When the reaction O-H* + MoCl5 → O-MoCl4* + HCl at a full inhibitor layer of aniline (bound by aniline + OH* → C6H6N* + H2O; 4.5 per nm²), less one molecule per cell, on amorphous Al2O3 with 7.2 OH per nm² (1.11 nm² cell, gas at 10 Pa) is calculated with transition-state theory on HSE06-D3(BJ)//r2SCAN+rVV10 (remark: not checked against measurements; a surface atom is drawn up, over an unknown barrier; an unconfirmed saddle; one patch of a glass that a learned potential made; the slab has a lower form; with estimated vibrations), the log10 k_fwd (k_fwd in s⁻¹, adsorbed reactant) at 400 °C is -2.5.

We ran ωB97M-V without VV10//ωB97X-D3(BJ) on gaseous Ir(C5Me5)(cod) (name: (1,5-cyclooctadiene)(pentamethylcyclopentadienyl)iridium) (remark: not checked against measurements) and found that its mean electronic polarisability at zero frequency is 34.7 Å^3.

We ran ωB97M(2) with measured sublimation enthalpies and rev-vdW-DF2's formation energy of the solid on the reaction Ti(CH3)Cl3(g) + 4 Si2Cl6(g) + 2 H2(g) → TiSi2(s) + 6 SiCl4(g) + CH4(g) + 3 HCl(g) (remark: the same calculation in ωB97M-V missed its lab check) and found that its change in enthalpy on reaction, ΔH, at 298 K is -0.21 eV.

When an unsupported 6-cation-layer Hf0.5Zr0.5O2 (001) slab cleaved from the tetragonal P42/nmc phase (2 HF adsorbed on each side of the slab per 26 Å² cell, Hf and Zr on alternating planes, indexed to a 3.6 × 3.6 × 5.2 Å bulk cell) is calculated with one-shot HSE06 on r2SCAN+rVV10 orbitals and geometries (remark: not checked against measurements; it may have no barrier to the lower form; sensitive to the arrangement of H; only metastable; the k-mesh can miss a band edge), the electron affinity measured from the bulk E_C to the mean of the two surface vacuum levels is 2.71 eV.

We ran r2SCAN+rVV10 on the reaction H(g) + Cl* → HCl(g) (abstraction by a radical) at a surface Si atom on biaxially strained Cl-covered Si(001)-(2×1), ε = −3.0% (lateral cell area of 2.22 nm²) (remark: not checked against measurements) and found that its adsorption energy of the reactant before it reacts (negative values mean binding) is -0.06 eV, its reaction energy ΔE, separated reactants → separated products is -0.39 eV, its ΔE_rxn from the separated reactants to the adsorbed products, prior to desorption is -0.59 eV and its ΔE_des of the gaseous product is 0.20 eV.

When a Zn atom (bonded to 4 O; 2.84 Å from the defect) at interstitial H (charge -1; as H on metal; nearest metals Zn at 1.7 Å, Zn at 1.7 Å, Zn at 2.6 Å, Zn at 2.8 Å and Zn at 3.3 Å) in amorphous InGaZnO4 is calculated with DFT-r2SCAN (remark: such values missed their lab check; a learned potential made the glass; usually not the lowest form at this charge; includes a lasting rearrangement of the glass), the nuclear quadrupole coupling constant C_Q of ⁶⁷Zn is 23.8 MHz and the EFG asymmetry parameter η is 0.50.

We ran DFT-r2SCAN on an O atom (bonded to 2 In and 1 Ga; 4.00 Å from the defect) at an O vacancy holding one H (charge +1; as H on metal; the missing O was bonded to 3 In and 1 Ga; nearest metals Ga at 1.9 Å, In at 2.2 Å, In at 2.5 Å, In at 2.8 Å and In at 3.2 Å) in In-Ga-O in the amorphous phase (In:Ga at. ratio 1:1) (remark: such values missed their lab check; a learned potential made the glass) and found that its C_Q (e²qQ/h) of ¹⁷O is 5.47 MHz and its EFG asymmetry parameter η is 0.22.

When the third intermediate in the aqueous cleavage of the Si-O bond of Si(OH)F2-OSiH3 (a cluster model of SiO2) by NH2OH (by its O) (3 further explicit waters, etchant at 1 mol/L, associative path; at this point: adduct) is calculated with B3LYP-D4/C-PCM, the silicon–oxygen separation along the bond to the leaving group is 1.928 Å.

When the gas-phase dissociation LaCl2(NEtMe) → LaCl2 + NEtMe is calculated with PBE0-D3(BJ)//ωB97X-D3(BJ) (remark: not checked against measurements), the bond dissociation energy (BDE) at 0 K is 3.65 eV.

We ran DFT-HSE06 on a Si dangling bond (backed by two N and one O) with added O near the interface of Si4O5N2 on Si(001) (1.9 Å into the amorphous Si4O5N2 from interface 1) (remark: one site in one model; shallow levels aren't counted; a lower structure may be missing; the passivant also bonds to other atoms) and found that its Fermi-level-independent charge state within the band gap of Si is -1 e.

When a C atom (in C2F3O; bonded to 3 F and C) of reacted CF3COOH (split into OH (on Si) and C2F3O (on Ni and Si)) on clean NiSi(010) surface (indexed in Pnma with b as the shortest axis) (adsorbate coverage of 0.89 per nm²) is calculated with PBEsol ΔSCF on r2SCAN+rVV10 geometries (remark: its lab check passed, but had no case like this; the thin slab distorts; the surface is metastable, as it has a lower form; other products may be lower), the C 1s binding energy (referenced to the Fermi level, calibrated to one measured line) is 290.77 eV.

When Hf_Ag at the ISF on the (111) plane in Ag (Fm-3m, cubic) is calculated with r2SCAN (VASP), the defect relaxation volume away from the fault, in the bulk-like region is 3.1 Å^3.

We ran ωB97M-V/C-PCM//B3LYP-D4 on OH⁻-induced rupture of the Si–H bond of Si(OH)F2-H in aqueous media (microsolvated by 3 extra waters, 1 mol/L etchant, associative route, not the most favorable path found) (remark: this method missed its lab check) and found that its ΔG‡(25 °C, largest rise from reactants or any earlier minimum) is 88.2 kJ mol⁻¹.

We ran DD-PBE0 on O_i in a-Ga2O3 (peroxide dumbbell when relaxed at charge 0, O–Ga bonds of 1.97/1.98 Å at one end and 1.94/1.95 Å at the other, ε_F at CBM, vs. ½O2) (remark: a learned potential made the glass; not checked against measurements, and a related check on crystals missed; a single hole may be bound too weakly; one site in one model) and found that its energy required to form the defect in charge state -1 is -0.85 eV.

When V_O in a-In-Zn-O (In:Zn = 2:1) is calculated with HSE06 + transition-state theory with r2SCAN prefactors (remark: a learned potential made the glass; not checked against measurements), the σ_Ea of the defect diffusion coefficient over samples, charge +2, 100 to 400 °C is 0.25 eV.

We ran RPBE on the Σ3 (55-1)/(117)[1-10] asymmetric tilt grain boundary in rock-salt TaC (remark: not checked against measurements; a lower structure may exist) and found that its interfacial energy of the grain boundary is 1.635 J/m2.

We ran BEEF-vdW on rev-vdW-DF2 geometries on an ordered monolayer of the carboxylic acid C19H38O2 (R-COOH → RCOO* + ½ H2, R = octadecyl) on (100) face of bare copper (coverage 4.51 molecules nm⁻², 2 per surface cell) (remark: not checked against measurements) and found that its per-molecule reaction energy ΔE_r (from the uncoated surface and gaseous reactant, ΔE_r < 0 favorable) is -2.01 eV and its WF of the uncoated surface is 4.73 eV.

When bis(cyclopentadienyl)ruthenium adsorbed on a full inhibitor layer of aniline (bound by aniline → C6H6N* + ½ H2; 1.9 per nm²) on bare ruthenium(0001) (slab cell with a surface area of 1.57 nm²) is calculated with transition-state theory on optB88-vdW//r2SCAN+rVV10 (remark: not checked against measurements; with estimated vibrations), the Arrhenius activation energy for molecular desorption (250 °C) is 0.86 eV, the decadic logarithm of the molecular desorption rate constant in s⁻¹ at 150 °C is 6.1, the decadic logarithm of the molecular desorption rate constant in s⁻¹ at 250 °C is 8.1 and the decadic logarithm of the molecular desorption rate constant in s⁻¹ at 350 °C is 9.4.

We ran rev-vdW-DF2 on the MoO2Cl2 adsorbate on Mo(321) (remark: some starts fell apart, so it may be short-lived) and found that its shortest bond from adsorbate Mo to surface Mo is 2.58 Å, its smallest bond length between Cl of the adsorbate and Mo of the surface is 2.52 Å, its smallest bond length between O of the adsorbate and Mo of the surface is 1.95 Å, its d_max(Mo-Cl) within the adsorbate is 2.51 Å and its d_max(Mo-O) within the adsorbate is 2.08 Å.

When an ordered monolayer of the phosphonic acid C12H27O3P (R-PO(OH)2 → RPO3H* + ½ H2, R = dodecyl) on (111) face of bare gold (coverage 3.43 molecules nm⁻², 1 per surface cell) is calculated with BEEF-vdW on rev-vdW-DF2 geometries (remark: this kind of calculation missed its lab check; such changes were mostly too negative; without the herringbone reconstruction), the work function shift relative to the uncoated surface is -0.58 eV.

We ran optB88-vdW//r2SCAN+rVV10 on the reaction O-H* + Si3H8 → O-SiH2(SiH3)* + SiH4 on non-crystalline SiO2 with 4.1 surface OH groups per square nanometer (slab cell with a surface area of 1.45 nm²) (remark: r2SCAN+rVV10 missed its lab check on barriers; one patch of a glass that a learned potential made; the slab has a lower form) and found that its surface reaction barrier starting from the adsorbed state is 1.92 eV and its apparent barrier (transition state vs. separated reactants) is 1.02 eV.

We ran DFT-HSE06 on Li2Tl (Cmcm, orthorhombic) (crystal structure from r2SCAN, cell edges a, c, b in order of increasing length) and found that its average carrier speed at the Fermi level is 10.3 ×10⁵ m/s.

When the TiF* + H* → Ti* + HF* step on the Al-terminated (110) facet of Al3Ti is calculated with harmonic transition-state theory on rev-vdW-DF2 (remark: this method missed its lab check on barriers; a lower minimum lies just before the saddle), the log10 of the forward rate coefficient in s⁻¹ per surface site at 200 °C, for unit coverages of the reactants is -13.0, the log10 of the forward rate coefficient in s⁻¹ per surface site at 300 °C, for unit coverages of the reactants is -8.3 and the log10 of the forward rate coefficient in s⁻¹ per surface site at 400 °C, for unit coverages of the reactants is -5.1.

When a nearest-neighbor P_Si–H_i pair in 4H-SiC (at the h site of Si, total magnetic moment 0 μ_B for q = +2 and 1 μ_B for q = +1, metastable configuration for q = +2) is calculated with DD-r2SCAN (remark: one charge is never the lowest (negative U); the pair isn't bound at some charges; from an extrapolated curve; such values missed their lab check), the E_rel (q = +1, from the q = +2 geometry) is 1.88 eV.